Calculated properties

1. Sr4HfO6 in R-3c, interstitial Li: the study of a defect (r2SCAN, against HSE06's band edges, with one trapped carrier's self-interaction removed) E_f(defect) at EF = (EV + EC)/2 for the most favorable chemical potentials 0.17 eV, interstitial formation energy at mid-gap (elemental reference) 0.17 eV
2. MgHgTe2 in R3m, Cu on Hg's site: the study of a defect (r2SCAN+rVV10, against HSE06's band edges) E_f(defect) at EF = (EV + EC)/2 for the most favorable chemical potentials 0.41 eV, defect formation energy at mid-gap on the lowest-energy site under the most favorable growth conditions 0.41 eV
3. BaSn3O4 in P-62c, interstitial Mn: the study of a defect (r2SCAN, against HSE06's band edges) E_f(defect) at EF = (EV + EC)/2 for the most favorable chemical potentials 3.06 eV, interstitial formation energy at mid-gap (elemental reference) 1.94 eV
4. C7Y4 in #14, interstitial Na (Na_i): the study of a defect (r2SCAN, against HSE06's band edges) E_f(defect) at EF = (EV + EC)/2 for the most favorable chemical potentials 2.22 eV, interstitial formation energy at mid-gap (elemental reference) 2.22 eV
5. S2TeZn3 in #9, interstitial Ni (Ni_i): the study of a defect (r2SCAN, against HSE06's band edges) E_f(defect) at EF = (EV + EC)/2 for the most favorable chemical potentials 1.90 eV, interstitial formation energy at mid-gap (elemental reference) 1.90 eV
6. germanium, Rh at a substitutional site (Rh_Ge): the study of a defect (r2SCAN, against HSE06's band edges) E_f(defect) at EF = (EV + EC)/2 for the most favorable chemical potentials 1.58 eV
7. MoO5Zr in #15, interstitial Ag (Ag_i): the study of a defect (r2SCAN, against HSE06's band edges) E_f(defect) at EF = (EV + EC)/2 for the most favorable chemical potentials -0.11 eV, interstitial formation energy at mid-gap (elemental reference) -0.11 eV
8. CdInPS in #160, Co atom occupying an In lattice site (Co_In): the study of a defect (r2SCAN+rVV10, against HSE06's band edges) E_f(defect) at EF = (EV + EC)/2 for the most favorable chemical potentials 1.91 eV
9. Se4Sn5 in #14, interstitial O (O_i): the study of a defect (r2SCAN+rVV10, against HSE06's band edges) E_f(defect) at EF = (EV + EC)/2 for the most favorable chemical potentials 0.93 eV, interstitial formation energy at mid-gap (elemental reference) -2.00 eV
10. CuGaSSe in #24, Pt atom occupying a Ga lattice site (Pt_Ga): the study of a defect (r2SCAN, against HSE06's band edges) E_f(defect) at EF = (EV + EC)/2 for the most favorable chemical potentials 1.38 eV
11. Cd4Te5Zn in #160, Li atom occupying a Cd lattice site (Li_Cd): the study of a defect (r2SCAN+rVV10, against HSE06's band edges) E_f(defect) at EF = (EV + EC)/2 for the most favorable chemical potentials 0.10 eV
12. Cu2Se3Ti in #12, interstitial H (H_i): the study of a defect (r2SCAN+rVV10, against HSE06's band edges) E_f(defect) at EF = (EV + EC)/2 for the most favorable chemical potentials 1.69 eV
13. Cu6S8Se4Sn3Zn3 in #8, Ru atom occupying a Cu lattice site (Ru_Cu): the study of a defect (r2SCAN, against HSE06's band edges) E_f(defect) at EF = (EV + EC)/2 for the most favorable chemical potentials 2.47 eV
14. MgTe2Zn in #115, Na atom occupying a Mg lattice site (Na_Mg): the study of a defect (r2SCAN+rVV10, against HSE06's band edges, with one trapped carrier's self-interaction removed) E_f(defect) at EF = (EV + EC)/2 for the most favorable chemical potentials 0.50 eV
15. hafnium diselenide in #164, interstitial S (S_i): the study of a defect (r2SCAN+rVV10, against HSE06's band edges) E_f(defect) at EF = (EV + EC)/2 for the most favorable chemical potentials 1.53 eV, interstitial formation energy at mid-gap (elemental reference) 1.09 eV
16. Al4O11Y4 in #1, Sr atom occupying an Y lattice site (Sr_Y): the study of a defect (r2SCAN, against HSE06's band edges) E_f(defect) at EF = (EV + EC)/2 for the most favorable chemical potentials -0.55 eV